According to HSE06 hybrid DFT, a vacancy on the O sublattice next to a substitutional C impurity at the O site (V_O–C_O) in sapphire (Al2O3) (overall spin moment 0 μB when the defect charge is +2, 1 μB when it is +1, metastable arrangement when it is +1) (remark: it has rearranged away from the named sites; a lower electronic state was found; such values missed their lab check) has an emission width at 0 K (hole capture at charge +1) of 0.67 eV.